{"formula": "GdVO3", "sg": "Pnma, orthorhombic", "case": "gadolinium vacancy diffusion, ion charge: 3, path: the easiest", "xc": "r²SCAN+U on a learned potential's paths", "migration barrier [eV]": 2.88}
{"formula": "Mg2B", "sg": "R3m, rhombohedral", "case": "(10-11) surface plane, B termination above Mg", "xc": "r²SCAN", "WF [eV]": 3.89}